Calculated properties

| Crystal | Symmetry | Case | Theory | Remark | Result |
|---|---|---|---|---|---|
| Zn$_{2}$AlAsO$_{6}$ | C2/c | n-type conduction | r²SCAN + spin-orbit coupling | - | Seebeck coefficient at 900 K (doping 1e+18 per cm³) -491 μV/K; Seebeck coefficient at 900 K (doping 1e+19 per cm³) -296 μV/K; Seebeck coefficient at 900 K (doping 1e+20 per cm³) -124 μV/K |
| TlNbF$_{6}$ | Fm-3m | - | DFT (r2SCAN) | has imaginary modes; without LO-TO splitting | highest zone-center phonon frequency 673 cm-1 |
| MgZnTe2 | Pna21 | at 300 K | r²SCAN+rVV10 | - | lattice thermal conductivity within one 100 nm grain (a) 3.5 W/(m K); lattice thermal conductivity within one 100 nm grain (b) 3.5 W/(m K); lattice thermal conductivity within one 100 nm grain (c) 3.7 W/(m K) |
| monoclinic BaBiO3 | C2/m | holes | r²SCAN + spin-orbit coupling | The undoped crystal's own electrons and holes change the coefficient by 10 μV/K or more up to 10¹⁸ per cm³ at 300 K, up to 10²⁰ at 600 K and up to 10²⁰ at 900 K, and the second set's often at heavier doping and lower temperature too. Those values, of which some even have their sign reversed, hang on the gap, and on giving electrons and holes the same relaxation time. r2SCAN usually makes a gap too narrow. HSE06 gives these bands a gap of 0.59 eV | highest power factor over relaxation time (300 K) 29 ×10¹⁰ W/(m K² s); highest power factor over relaxation time (600 K) 56 ×10¹⁰ W/(m K² s); highest power factor over relaxation time (900 K) 74 ×10¹⁰ W/(m K² s) |
| LaTaO$_{4}$ (lanthanum tantalate) | P2/c | - | DFT (r2SCAN) | - | cohesive energy with spin-orbit coupling 7.30 eV/atom |
| Ag2Mg3F8 | C2/m | - | DFT (r2SCAN) | without LO-TO splitting | highest zone-center phonon frequency 492 cm-1 |
| Ba3Gd4O9 | R3 | - | DFT (r2SCAN) | - | nearest neighbours (Gd–O) 2.23 Å; nearest neighbours (Ba–O) 2.63 Å |
| K$_{3}$B$_{6}$O$_{10}$Br | R3m | - | DFT (r2SCAN) | - | largest Pockels coefficient 1.07 pm/V; largest n3r 4.30 pm/V; largest n3r over the permittivity along the field 0.84 pm/V |
| Sr$_{4}$Zr$_{4}$O$_{11}$ | P1 | temperature: 300 K | DFT (r2SCAN) | - | frequency below which heat is carried in 100 nm grains (50%) 67 cm-1; frequency below which heat is carried in 100 nm grains (90%) 324 cm-1 |
| BaCuTe$_{2}$O$_{7}$ | Ama2 | - | hybrid DFT (HSE06) | - | electronic permittivity 4.00; refractive index 2.00; birefringence 0.244; reflectance below the gap 0.111; electronic polarisability 18.5 Å³ per formula unit |
| InGaSe$_{3}$ | Cmc2$_{1}$ | - | r²SCAN+rVV10 and r²SCAN | - | mean longitudinal polar phonon 26 meV |
| Ca$_{3}$SnH$_{2}$ | Cmcm | n-type conduction | r²SCAN + spin-orbit coupling | The undoped crystal's own electrons and holes change the coefficient by 10 μV/K or more up to 10¹⁸ per cm³ at 600 K and up to 10¹⁹ at 900 K, and the second set's often at heavier doping and lower temperature too. Those values hang on the gap, and on giving electrons and holes the same relaxation time. r2SCAN usually makes a gap too narrow. HSE06 gives these bands a gap of 0.51 eV | Seebeck coefficient at 900 K (doping 1e+18 per cm³) -174 μV/K; Seebeck coefficient at 900 K (doping 1e+19 per cm³) -222 μV/K; Seebeck coefficient at 900 K (doping 1e+20 per cm³) -142 μV/K |
| AgBiF$_{4}$ | P4/mmm | - | DFT (r2SCAN) | - | energy above hull 19 meV/atom; cohesive energy 3.56 eV/atom; density 7.16 g/cm³; formation energy with spin-orbit coupling -2.013 eV/atom |
| vacancy-ordered double perovskite rubidium hexaiodoplatinate | - | - | r²SCAN + spin-orbit coupling | The undoped crystal's own electrons and holes change the coefficient by 10 μV/K or more up to 10¹⁹ per cm³ at 600 K and up to 10²⁰ at 900 K, and the second set's often at heavier doping and lower temperature too. Those values, of which some even have their sign reversed, hang on the gap, and on giving electrons and holes the same relaxation time. r2SCAN usually makes a gap too narrow. HSE06 gives these bands a gap of 0.91 eV | undoped carriers of each sign (300 K) 1.4e+16 per cm³; undoped carriers of each sign (600 K) 2.1e+18 per cm³; undoped carriers of each sign (900 K) 1.5e+19 per cm³ |
| RbZnBP2O8 | P-1 | at 300 K | DFT (r2SCAN) | - | median free path (heat carriers) 10 nm; median speed (heat carriers) 2.2 km/s; median lifetime (heat carriers) 4.4 ps |
| AuF$_{2}$ (gold difluoride) | Immm | - | r²SCAN+rVV10 | - | highest phonon frequency 450 cm-1; highest longitudinal phonon frequency at gamma 450 cm-1; mean phonon frequency 213 cm-1; Debye temperature of the mean phonon frequency 409 K; widest phonon gap 12 cm-1; zero point energy 39.7 meV/atom |
| fresnoite-type Ba$_{2}$VSi$_{2}$O$_{8}$ | - | - | r²SCAN+U and HSE06 | signs depend on the cell's orientation | piezoelectric strain coefficient (d15) 22.5 pC/N; piezoelectric strain coefficient (d31) -0.8 pC/N; piezoelectric strain coefficient (d33) 7.8 pC/N |
| HfS$_{2}$ (hafnium disulfide) | R-3m | - | r²SCAN+rVV10 | - | cohesive energy with spin-orbit coupling 5.95 eV/atom |
| Rb3CuO2 | P21/c | - | DFT (r2SCAN) | - | electronic permittivity 3.20; ionic permittivity 4.87; refractive index 1.79; birefringence 0.020; reflectance below the gap 0.080; electronic polarisability 14.3 Å³ per formula unit |
| HgCd2Te3 | Cc | - | r²SCAN+rVV10 and r²SCAN | - | strongest infrared line 134 cm-1; strongest infrared line's intensity 127 km/mol; total infrared intensity 793 km/mol; highest polar longitudinal frequency 161 cm-1 |
| LaIrP | I4$_{1}$md | - | DFT (r2SCAN) | - | highest mode slope 4.4 cm-1/GPa; highest mode Gruneisen parameter 1.82; least Gruneisen parameter of modes from 50 cm-1 0.83; bulk modulus 137 GPa |
| AgGeNbO$_{5}$ | C2/c | n-type conduction | HSE06 + spin-orbit coupling | - | highest power factor over relaxation time (with a coefficient of at least 100 microvolt per K, 300 K) 8.2 ×10¹⁰ W/(m K² s) |
| ordered Na$_{1.5}$Li$_{1.5}$FeF$_{6}$ | Ia-3d | - | r²SCAN+U and HSE06 | - | highest polar longitudinal frequency 630 cm-1 |
| Sr$_{2}$ZnSbP | Cmc2$_{1}$ | temperature: 600 K | r²SCAN+rVV10 | - | lattice thermal conductivity (a) 1.7 W/(m K); lattice thermal conductivity (b) 0.77 W/(m K); lattice thermal conductivity (c) 0.87 W/(m K) |
| Mg(BF$_{4}$)$_{2}$ (magnesium tetrafluoroborate) | C2/m | - | r²SCAN+rVV10 | - | vibrational free energy (50 K) 86 meV/atom; vibrational free energy (100 K) 84 meV/atom; vibrational free energy (200 K) 73 meV/atom; vibrational free energy (298 K) 57 meV/atom; vibrational free energy (600 K) -27 meV/atom; vibrational free energy (1000 K) -190 meV/atom |
| LaMg$_{2}$Cu$_{9}$ | P6$_{3}$/mmc | - | DFT (r2SCAN) | - | superconducting temperature at other mu star (0.10) 0.16 K; superconducting temperature at other mu star (0.16) 0.00 K |
| ZnIn$_{2}$Te$_{2}$Se$_{2}$ | P1 | - | r²SCAN+rVV10 and r²SCAN | - | strongest infrared line 202 cm-1; strongest infrared line's intensity 256 km/mol; total infrared intensity 1137 km/mol; highest polar longitudinal frequency 225 cm-1 |
| Sr$_{2}$Ga$_{2}$SiO$_{7}$ | P2$_{1}$ | - | DFT (r2SCAN) | - | static dielectric constant 8.5 |
| EuGa$_{2}$Se$_{4}$ | Cccm | - | r²SCAN+rVV10 | - | calculated band gap 0.09 eV |
| YNi$_{12}$B$_{6}$ | R-3m | - | DFT (r2SCAN) | - | electron phonon coupling lambda 0.26; three lowest branches share of lambda 9 %; superconducting temperature 0.00 K; superconducting temperature anisotropic 0.00 K; Sommerfeld coefficient with phonon enhancement 26 mJ/(K² mol of formula units); states of both spins at Fermi level 0.45 per eV per atom |
| Lu$_{3}$Y$_{13}$O$_{24}$ | C2 | - | DFT (r2SCAN) | - | highest polar longitudinal frequency 622 cm-1 |
| ordered Mg$_{0.5}$Zn$_{0.5}$GeO$_{3}$ | C2/c | hole carriers | r²SCAN + spin-orbit coupling | - | Seebeck coefficient at 900 K (doping 1e+18 per cm³) 867 μV/K; Seebeck coefficient at 900 K (doping 1e+19 per cm³) 669 μV/K; Seebeck coefficient at 900 K (doping 1e+20 per cm³) 471 μV/K; Seebeck coefficient at 900 K (doping 1e+21 per cm³) 272 μV/K |